Simulation summary

hexagonal TaN (tantalum nitride) in P-62m, Ar_i diffusion, on the way Ar takes a site of N and pushes that atom out, at the highest saddle for diffusion in three dimensions, Ar next to 4 Ta and 6 N, host N displaced off the lattice sites
functional: r2SCAN
lowest of the three local vibrational mode energies of Ar (host atoms fixed): 41 meV
second-lowest of the three local vibrational mode energies of Ar (host atoms fixed): 49 meV
energy of the highest of the three local vibrational modes of Ar in a frozen host lattice: 57 meV

cubic ZrN (zirconium nitride) in Fm-3m, Ar interstitial defect, most stable site, Ar takes a site of N and pushes that atom out, Ar next to 4 N and 6 Zr, host N displaced off the lattice sites
functional: r2SCAN
lowest of the three local vibrational mode energies of Ar (host atoms fixed): 37 meV
second-lowest of the three local vibrational mode energies of Ar (host atoms fixed): 37 meV
energy of the highest of the three local vibrational modes of Ar in a frozen host lattice: 40 meV

orthorhombic IrSi (iridium monosilicide) in Pnma, Ar_i diffusion, on the way Ar takes a site of Si and pushes that atom out, at the highest saddle for diffusion along [010], Ar next to 3 Ir and 4 Si, host Si displaced off the lattice sites
functional: r2SCAN
lower vibrational energy ħω of Ar perpendicular to the migration path (host atoms fixed): 29 meV
ħω of Ar (stiffer of two modes perpendicular to the path, fixed host): 39 meV

cubic RuSi (ruthenium monosilicide) in Pm-3m, V_Si–Ar complex, Ar next to 8 Ru and 6 Si
functional: r2SCAN
lowest of the three local vibrational mode energies of Ar (host atoms fixed): 35 meV
second-lowest of the three local vibrational mode energies of Ar (host atoms fixed): 35 meV
energy of the highest of the three local vibrational modes of Ar in a frozen host lattice: 35 meV

cubic Pd (palladium) in Fm-3m, Ar interstitial defect, another low site, Ar next to 6 Pd, host Pd displaced off the lattice sites, 1.38 Å from the nearest ideal Pd site
functional: r2SCAN
remark: run without spin, though r2SCAN would give the crystal moments
lowest of the three local vibrational mode energies of Ar (host atoms fixed): 19 meV
second-lowest of the three local vibrational mode energies of Ar (host atoms fixed): 21 meV
energy of the highest of the three local vibrational modes of Ar in a frozen host lattice: 49 meV